HSE06@PBE gives a sheet of WMoS4 (+1.5% uniaxial strain in its plane, at right angles to a shortest lattice vector) a CBM depth below vacuum of 3.70 eV.